Computed values

r²SCAN run on TaPd₆Cu₅, (010) surface slab, film thickness ca. 12 Å, Miller indices {110} in the underlying tetragonal lattice, Ag substitution at the outermost Cu positions finished: work function = 4.48 eV
r²SCAN run on (111)-oriented cubic Rh₃Ga surface in Pm3̄m, no. 221, 13.1 Å slab finished: work function = 4.96 eV
r²SCAN run on La₂AuCu, (110) surface slab, ca. 8 Å thick, in the ordered crystal's own setting, outermost Au sites occupied by Hg finished: work function = 3.05 eV
v2-sregTM run on (001)-oriented orthorhombic SrAuSn₂ surface in Cmcm, no. 63, 9.3 Å slab finished: work function = 3.98 eV
r²SCAN run on (110)-oriented tetragonal LaY₂Cu surface in P4/mmm, no. 123, 7.4 Å slab finished: work function = 2.99 eV
PBEsol run on (101̄0)-oriented hexagonal TaRh₃ surface in P6₃/mmc, no. 194, 9.5 Å slab finished: work function = 4.53 eV
LDA run on monoclinic HfZrV₂S₈ in C2/m, no. 12, 2D sheet, 1-layer finished: work function = 6.08 eV
HISS run on (100)-oriented orthorhombic Ca₂Cu₃O₅ surface in Cmmm, no. 65, 3.8 Å slab finished: work function = 4.90 eV
r²SCAN run on (100)-oriented monoclinic Fe₂Pd₃Ni surface in C2/m, no. 12, 11.8 Å slab finished: work function = 4.25 eV
r2SCAN+rVV10 run on FePt3Ga in C2/c, (100) surface, 8.7 Å film finished: work function = 5.11 eV
optB86b-vdW run on monoclinic TaW₂SnS₈ in Cm, no. 8, 2D sheet, number of layers: 2 finished: work function = 5.97 eV
N12 run on (101)-oriented tetragonal MoRh₅Ga₄ surface in P4/mmm, no. 123, 11.3 Å slab finished: work function = 3.70 eV
WC run on SnAs, (110) surface slab, t ≈ 12 Å, outermost Sn atoms replaced with Al finished: work function = 4.45 eV
BEEF-vdW run on (100)-oriented tetragonal GdNi₄As₂ surface in P4₂/mnm, no. 136, 7.2 Å slab finished: work function = 4.80 eV
r²SCAN run on (100)-oriented tetragonal SrMnRhGe₂ surface in I4̄m2, no. 119, 4.1 Å slab finished: work function = 3.33 eV
PBEsol run on (101̄1)-oriented rhombohedral Ta₇Rh₆ surface in R3̄m, no. 166, 4.4 Å slab finished: work function = 4.30 eV
r²SCAN run on Co₂Ni₃As₂, (010) surface slab, ca. 11 Å thick, in the ordered crystal's own setting, outermost Co sites occupied by Mn (remark: doubtful) finished: work function = 3.80 eV
r²SCAN run on (101̄0)-oriented hexagonal MgGdAg surface in P6̄2m, no. 189, 13.2 Å slab (remark: not the ground state) finished: work function = 3.10 eV
HSE12s run on (110)-oriented tetragonal Ni₄Cu surface in I4/m, no. 87, 3.9 Å slab (remark: doubtful) finished: work function = 3.81 eV
optB86b-vdW run on BaCuSn in C2/m, (110) surface, 8.3 Å film finished: work function = 3.92 eV
r²SCAN run on (110)-oriented tetragonal Hf₂AgCu surface in P4mm, no. 99, 7.0 Å slab finished: work function = 4.22 eV
BLYP run on RuNi4 in I4/m, (110) surface, 11.9 Å film finished: work function = 4.41 eV
SCAN+rVV10 run on NbPd in P4/mmm, (101) surface, 9.2 Å film finished: work function = 4.75 eV
r2SCAN+SOC run on (100)-oriented monoclinic BaPtAuBiSb surface in P2₁/m, no. 11, 9.8 Å slab finished: work function = 3.70 eV